Compound & Symmetry & System & Theory & Remark & Result \\
\hline
zinc-blende GaP & F-43m & O on P's site next to interstitial H, charge +1, spin 1/2, about Cs symmetry, nucleus: Ga with 4 P at 2.35 to 2.36 Å, 3.73 Å from the atom with the most spin, mean of 2 alike & PBEsol on HSE06 geometries & this charge is never the stable one; the isotropic part lacks core polarization & Fermi contact term for ⁶⁹Ga 65.3 MHz; ⁶⁹Ga anisotropic hyperfine parameter b (A∥ = a + 2b) 4.59 MHz \\
wurtzite AlN & P63mc & Mn on Al's site, net spin 4 μB at charge 0 and 5 μB at charge -1 & HSE06 + one-dimensional multiphonon theory & from an extrapolated curve; other routes probably dominate; such values missed their lab check badly, and real capture can be far faster & hole trapping cross-section at 300 K, direct multiphonon mechanism, trap charge -1 before capture 3.4e-18 cm²; hole trapping cross-section at 150 K, direct multiphonon mechanism, trap charge -1 before capture 3.1e-18 cm²; hole trapping cross-section at 450 K, direct multiphonon mechanism, trap charge -1 before capture 7.5e-18 cm²; hole trapping coefficient at 300 K via direct multiphonon emission, trap charge state -1 prior to capture 3.1e-11 cm³/s; Ea(σp) near 300 K, q = -1 before capture 0.03 eV \\
the aqueous oxidation of the Si-Si bond of SiF3-Si(GeH3)3 (a cluster model of SiGe) by HO2⁻ & - & 3 further explicit waters, etchant at 1 mol/L, multistep oxidation & B3LYP-D4/C-PCM & this method missed its lab check; another path, with a much lower barrier, may be taken instead & Gibbs free energy at 25 °C of the upper point relative to the lower point (points taken from the ωB97M-V barrier) 21.5 kJ mol⁻¹ \\
GaN(10-10), with one NH2 on each top Ga and one H on each top N & - & band of the N-H stretch of hydrogen-bonded NH bonded to Ga and Hf (one mode per cell) at the reacting site after the step N-H* + HfCl4 → N-HfCl3* + HCl, 1.0 nm² cell & r2SCAN+rVV10 & the product may have lower forms & harmonic normal-mode frequency 3248 1/cm; harmonic wavenumber with deuterium substituted for hydrogen 2376 1/cm \\
reaction iPr-amd* → CH3CH(CH3)NC(CH3)NC(CH3)CH3* + H* on Al-terminated NiAl(100) & - & iPr-amd: N,N'-diisopropylacetamidinate & harmonic transition-state theory on optB88-vdW//rev-vdW-DF2 & the same calculation in rev-vdW-DF2 missed its lab check on barriers & base-10 logarithm of the forward reaction rate constant in s⁻¹ at 200 °C 6.8; base-10 logarithm of the forward reaction rate constant in s⁻¹ at 300 °C 7.7; base-10 logarithm of the forward reaction rate constant in s⁻¹ at 400 °C 8.3; 300 °C reverse rate constant per site at unit coverages, log10(k/s⁻¹) 4.8 \\
the gas-phase dissociative electron attachment e⁻ + Pt(MeCp)HMe2 → Pt(MeCp)Me2 + H⁻ & - & - & B2GP-PLYP-D3(BJ)//ωB97X-D3(BJ) & not checked against measurements & thermodynamic threshold (T = 0 K) 2.36 eV \\
amorphous In-Ga-Zn oxide (In:Ga:Zn = 5:1:6) & - & H atom (of a hydroxyl; nearest O at 0.969 and 2.54 Å; its O has Zn at 1.99 Å (which has 5 O), Zn at 2.05 Å (4 O)) at interstitial H (charge -1; as a hydroxyl; nearest metals Zn at 2.3 Å, Zn at 2.4 Å, Zn at 2.5 Å, In at 2.5 Å and Zn at 2.8 Å) & DFT (r2SCAN) & such values missed their lab check, which had only other elements; a learned potential made the glass; it may ionize in a larger cell; metals trap two of the electrons, and in HSE06 such forms are almost never as stable as charge +1 & nuclear quadrupole coupling constant C_Q of ²H 0.288 MHz; EFG tensor asymmetry 0.05 \\
the reactant complex of the gas-phase abstraction CuI + SiCl3 → Cu + SiCl3I & - & doublet & ωB97X-D3(BJ) & - & Cu–I separation for the bond that undergoes scission in the reaction 2.38 Å; Mayer bond order of the Cu–I bond broken in the reaction 1.09; silicon–iodine distance for the bond that the reaction forms 4.24 Å; Si–I Mayer BO (bond made in the reaction) 0.08 \\
TS2 for Si–N bond cleavage in Si(NH2)(OH)2–NHSiH3 (silicon nitride cluster model) by H2F3⁻ in water & - & 3 further explicit waters, etchant at 1 mol/L, associative path; at this point: H transfer & ωB97M-V/SMD//B3LYP-D4 & - & Wiberg bond order (WBO) of the silicon–nitrogen bond to the leaving group 0.58; IAO net charge q(Si) of the central atom 1.87 e; IAO charge q(N) of the leaving atom -1.06 e \\
low-cristobalite SiO2(101) (single-silanol coverage: 4.9 nm⁻²) & - & band of the Si-O stretch of OH bonded to Si (the higher in wavenumber of 2 such; one mode per cell) at the reacting site before the step O-Hf(C5H5)(NMe2)2* → O-HfH(C5H5)(NMe2)* + MeN=CH2 (earlier: HfCp(NMe2)3 binds at O-H and loses NMe2 as HNMe2), 1.6 nm² supercell & DFT (PBEsol) & not checked against measurements & IR intensity per cell with the field normal to the surface 22 km/mol \\
C6H4O2²⁻ coordination to aqueous [La(C6H4O2)(H2O)7]⁺ forming [La(C6H4O2)2(H2O)5]⁻ with loss of 2 H2O & - & ligand, in any protonation state: catecholate & ωB97M-V/C-PCM//B3LYP-D4 with no outer waters & the same calculation in ωB97M-V/SMD missed its lab check & log10 of the association constant at 25 °C 26.3 \\
[Ce(C3H6NO2)(H2O)6]²⁺(aq) & - & distorted dodecahedral, doublet, ligand bound by 2 carboxyl O; ligand, in any protonation state: β-alaninate & ωB97M-V/SMD//B3LYP-D4 with no outer waters & - & IAO partial charge of Ce 1.53 e; intrinsic atomic orbital charge on the β-alaninate ligand -0.44 e; mean q_IAO per H₂O ligand 0.15 e; IAO charge on the most positive H 0.431 e; spin population on Ce 1.01 \\
B on Si's site with added H near the SiO2/Si(001) interface, model 2 & - & located in Si, interface 1 at a distance of 2.8 Å & hybrid DFT (HSE06) & one site in one model; includes a wider rearrangement of the stack; not checked against measurements & energy of the passivation reaction with respect to free H2 molecules, for a Fermi level at the center of the Si bandgap (negative values exothermic) 0.32 eV \\
acid hydrolysis of the Si–O bond in the SiO2 cluster model Si(OH)F2-OSiH3 by aqueous H3O⁺ & - & 1 M etchant, 2 more waters treated explicitly, associative channel & DLPNO-CCSD(T)/CBS//B3LYP-D4 plus ωB97M-V/SMD solvation & this method missed its lab check; probably too high, as the hydronium must stay beside the bond & effective activation Gibbs energy at 25 °C (maximum rise above the lowest preceding minimum, reactants included) 84.0 kJ mol⁻¹; log10 of the pseudo-first-order Eyring rate constant per bond in s⁻¹ at 25 °C and 1 mol/L etchant -1.9 \\
α-Al2O3 & R-3c & K on Al's site, charge -2, K relaxed off the site & HSE06 (partly with r2SCAN force constants) + T-matrix & not checked against measurements; the defect's scattering is probably a little low; a charged defect's resonance can depend on the cell's size & lowest resonant phonon-scattering frequency, sharp or broad, from the scattering phase shifts 4.6 THz \\
gaseous SiF2(SMe) & - & name: difluoro(methanethiolato)silicon & binary-encounter-Bethe (BEB) theory on Hartree-Fock orbitals with an ωB97M-V threshold & this method missed its lab check & peak electron-impact total ionization cross section (TICS) 10.3 Å² \\
one F atom on free-standing pristine monolayer 1H-WSe2 & - & - & r2SCAN+rVV10 & r2SCAN+rVV10 missed the one such barrier measured & relative energy ΔE at the permeation TS (vs. free atom) 1.55 eV; energy relative to ½ F2 at the transition state for passing through 2.40 eV \\
trinickel silicide & Pm-3m & vacancy-mediated migration of indium, begun from In on an Ni site and an Ni vacancy, lowest pair configuration with In relocated to an Si site & RPBE on r2SCAN geometries & not checked against measurements; an upper bound; activation energies built on it missed their lab check & migration energy for three-dimensional diffusion 1.16 eV; highest transition-state energy among the impurity hops, referenced to the ground-state impurity–vacancy complex 0.36 eV \\
R3m InGaZnO4 with 11.1% of the Zn atoms replaced by Re (1.4×10²¹ cm⁻³) & - & crystal with Ga layers and Zn layers kept apart, neutral dopants (q = 0) in a periodic array, cell vectors fixed at the undoped r2SCAN lattice, site symmetry 1, no spin-orbit interaction & DFT (r2SCAN) & not checked against measurements; another form is close in energy, and other methods may prefer it & first moment of the minority-spin Re d-derived conduction-band level, measured from the VBM 4.30 eV; lower edge of the minority-spin Re d resonance in the conduction band relative to the valence band maximum 3.89 eV; top of the minority-spin-channel Re d band inside the conduction band, referenced to the VBM 5.00 eV; occupancy of the minority-spin Re d level in the conduction band 0.0 %; Re character of the minority-spin Re d resonance in the conduction band 63 % \\
reaction Cu(P(CH3)3)(Cp)* → Cu(P(CH3)3)* + (Cp)* on Al/Cu-terminated θ-CuAl2(101) & - & - & RPBE//rev-vdW-DF2 & the saddle has no imaginary mode on a rigid slab & energy of the activated complex relative to the reactant in the gas phase -0.22 eV \\
Sn at the Σ9 (221)[1-10] symmetric tilt grain boundary in fcc Rh & - & dopant on Rh site, 4.62 dopant atoms/nm² & DFT (r2SCAN) & - & shortest Sn–Sn interatomic distance 2.69 Å; shortest tin-rhodium distance 2.69 Å; q_Bader(Sn solute) 0.72 e; dilation normal to the GB plane relative to the clean GB 0.16 Å \\
amorphous Ga-Zn mixed oxide with a molar Ga-to-Zn ratio of 1:2 & - & Zn atom (bonded to 4 O; 3.77 Å from the defect) at an O vacancy (charge 0; the missing O was bonded to 3 Ga; nearest metals Ga at 1.4 Å, Ga at 1.7 Å, Ga at 2.4 Å, Zn at 3.4 Å and Zn at 3.7 Å) & LAK on r2SCAN geometries & such values missed their lab check; a learned potential made the glass; includes a lasting rearrangement of the glass & ⁶⁷Zn quadrupolar coupling constant C_Q -14.3 MHz \\
HI adsorbed on Al/Sc-terminated Al3Sc(111) precovered with 6.0 I per nm² & - & 1.16 nm² cell & r2SCAN+rVV10//rev-vdW-DF2 & the same calculation in rev-vdW-DF2 missed its lab check on clean surfaces & adsorption energy (negative values indicate binding) -0.26 eV \\
[Zr(C5H8NO2)(OH)3(H2O)] (solvent: water) & - & distorted octahedral, singlet, ligand bound by 1 amine N and 1 carboxyl O; ligand, in any protonation state: L-prolinate & B3LYP-D4/C-PCM with no outer waters & - & Zr–O_carboxyl bond distance 2.149 Å; distance from the Zr center to the coordinated amine nitrogen 2.403 Å; shortest Zr–O(hydroxo) bond distance 1.997 Å; greatest zirconium–oxygen distance to coordinated OH⁻ 2.011 Å; Zr–O(water) bond distance 2.387 Å \\
wurtzite Al0.67Sc0.33N in which Hf replaces 8.33% of the cations and C replaces 8.33% of the anions & - & σ = 0, single SQS configuration, Al28Sc16Hf4C4N44 & hybrid DFT (HSE06) & - & basal-plane static dielectric constant at fixed strain 10.01; low-frequency dielectric constant for E ∥ c, clamped cell 16.28 \\
a-GeO2 & - & one Ar atom, lowest-energy site in one cell, centered 3.25 Å from the nearest atom of the pristine glass, shortest contact Ar–O 3.29 Å & PBE0-D3(BJ) on r2SCAN+rVV10 geometries & not checked against measurements; a learned potential made the glass & solution energy E_sol (gas-phase reference, negative = bound) -0.24 eV \\
the reaction Si2H6* + F* → SiH3SiH2* + HF* on Si-terminated IrSi(011) (axes b < a < c) precovered with 5.1 F per nm² & - & 1.57 nm² cell & RPBE//rev-vdW-DF2 & not checked against measurements; an adsorbed state may be short-lived; it may split as it lands; the surface itself rearranges; the layer rearranges into a higher form than its reference, and a lower one may exist; a bond is so stretched that an adsorbate may be little more than its pieces & surface reaction energy ΔE, each adsorbate in its own cell -1.24 eV \\
amorphous In-Ga-Zn oxide (In:Ga:Zn = 1:1:4) & - & O atom (neighbours Ga at 1.85 Å (which has 4 O), Zn at 1.91 Å (4 O), In at 2.11 Å (5 O)), defect-free, quenched sample 5, 1 eV broadening, energy scale calibrated to ZnO's measured peak & LAK with a full core hole on r2SCAN geometries & not checked against measurements; a learned potential made the glass & O K-edge XAS peak cross-section (1st of 4 peaks) 0.88 Mb; cross section at the 2nd of 4 maxima in the O K-edge NEXAFS 0.76 Mb; peak absorption cross section σ_peak at the oxygen K edge (3rd peak out of 4) 0.60 Mb; O K-edge XAS peak cross-section (peak 4 of 4) 0.40 Mb \\
amorphous Ga2O3 & - & O atom (neighbours Ga at 1.90 Å (which has 4 O), Ga at 1.90 Å (4 O), Ga at 1.98 Å (5 O)), defect-free, melt-quenched sample 8, broadened by 1 eV, energy scale aligned to the experimental peak of ZnO & r2SCAN with half a core hole & not checked against measurements; a learned potential made the glass & O K-edge XAS peak cross-section (1st of 3 peaks) 1.21 Mb; cross section at the 2nd of 3 maxima in the O K-edge NEXAFS 1.17 Mb; peak absorption cross section σ_peak at the oxygen K edge (3rd peak out of 3) 0.52 Mb \\
nickel disilicide & Fm-3m & O at a vacancy trap on the Si sublattice, O coordinated by 1 Si and 2 Ni, vacancy formation energy included, O referenced to O2 gas and removed Si to elemental Si & RPBE on rescaled r2SCAN geometries & not checked against measurements & E_sol (no ZPE) -0.42 eV; zero-point-corrected dissolution energy (zero-point term from r²SCAN) -0.39 eV \\
encounter complex for gas-phase conversion of Mo(CH2CHCH2)4 and Al(CH3)3 into Mo(CH2CHCH2)3(CH3) and Al(CH2CHCH2)(CH3)2 by ligand exchange & - & spin multiplicity 1 & ωB97X-D3(BJ) & - & aluminum–carbon distance for the bond that the reaction forms 2.51 Å; Al–C Mayer BO (bond made in the reaction) 0.33 \\
amorphous In-Ga-Zn oxide (In:Ga:Zn = 2:1:2) & - & O atom (of a hydroxyl; neighbours Zn at 2.07 Å (which has 3 O), In at 2.24 Å (6 O), Zn at 2.25 Å (5 O); H at 0.966 Å; 0.97 Å from the defect) at interstitial H (charge -1; as a hydroxyl; nearest metals Zn at 2.6 Å, Zn at 2.7 Å, In at 2.7 Å, Ga at 3.0 Å and Zn at 3.2 Å) & DFT (r2SCAN) & not checked against measurements; a learned potential made the glass; it may ionize in a larger cell; metals trap two of the electrons, and in HSE06 such forms are almost never as stable as charge +1; includes a lasting rearrangement of the glass; without the cell's charged background, about 0.2 eV higher per unit of positive charge; with the core hole its sign may differ & initial-state O 1s core-level shift (CLS) from the mean O binding energy in the defect-free film 0.60 eV; change in the atom's initial-state O 1s binding energy on introducing the defect 1.03 eV \\